Calculated properties

Formula, Symmetry, Case, Method, Result
NiKF5, No. 19, wavelength: 193, HSE06 with independent particles, α at 193 nm based on the HSE06 electronic structure 71.58 per μm; ion-clamped IPA dielectric constant computed on HSE06 bands 2.90; Abbe number ν_d calculated with HSE06 bands 14.5
Re3Mo8Sc9Ge4Si12, No. 6, element: Ge, "a learned potential, harmonic, on a structure that the potential relaxed and DFT didn't", "wavenumber of the lowest-lying q = 0 optical phonon computed with an ML potential (negative for an unstable mode) 76 cm-1; maximum phonon frequency at Γ from a machine-learned interatomic potential (no NAC) 435 cm-1; lowest vibrational wavenumber among modes that double the unit cell (machine-learned force field, negative when imaginary) 46 cm-1; wavenumber of the largest imaginary mode from a machine-learned force field (written as negative, 0 if absent) 0 cm-1; highest phonon frequency from a machine-learned interatomic potential 437 cm-1; first moment of the normalised phonon DOS from a machine-learned potential 251 cm-1"
ruthenium ditelluride, No. 162, -, HSE06, "calculated smallest direct band-gap energy E_g,dir 1.09 eV"
Cu2CaO3, No. 65, -, HSEsol, net spin moment 0.00 μ_B/atom
SrAu2Al, Pnma, -, r2SCAN, frequency of the highest optical mode at q = 0 neglecting LO–TO splitting 266 cm-1; minimum optical vibrational frequency -8 cm-1
BaNd2CuO5, Pnma, temperature: 300, Boltzmann equation in the hybrid HSE06, "mean fractional phonon linewidth ⟨Γ/ω⟩ at T = 300 K from HSE06 3.6 %; ratio of coherences' conductivity κ_C to total lattice thermal conductivity at 300 K (Boltzmann equation, HSE06) 27.24 %"
TbInF4, Cm, (310) surface, r2SCAN, surface formation energy 0.33 J m-2
AlIrSe3, R3m, -, r2SCAN+rVV10, E_form -0.62 eV per atom